Computed values

Crystal  System  Method  Remark  Result
amorphous mixed oxide of indium, gallium and zinc in the atomic proportions 1:3:2  O atom (bonded to 1 In and 2 Ga; 2.41 Å from the defect) at an O vacancy holding one H (charge +1; as H on metal; the missing O was bonded to 1 In, 1 Ga and 1 Zn; nearest metals Zn at 1.7 Å, Ga at 2.0 Å, In at 2.6 Å, Ga at 3.1 Å and Ga at 3.2 Å)  HSE06 on r²SCAN geometries  such values missed their lab check; a learned potential made the glass  ¹⁷O quadrupolar coupling constant C_Q 5.39 MHz
low-density non-crystalline InGaZnO$_4$ (mass density 5.53 g/cm³)  O atom (bonded to 3 In at 2.07 to 2.22 Å), pristine, quenched model 4  r2SCAN  such values missed their lab check; a learned potential made the glass  ¹⁷O quadrupolar coupling constant C_Q 3.65 MHz; quadrupolar asymmetry parameter η$_Q$ 0.74